[PBE0-D3(BJ)//ωB97X-D3(BJ)] gas-phase dissociative electron attachment e⁻ + Hdmae → NMe2⁻ + CH2CH2OH, parent molecule: 2-dimethylaminoethanol (remark: not checked against measurements): thermodynamic threshold energy at 0 K = 2.84 eV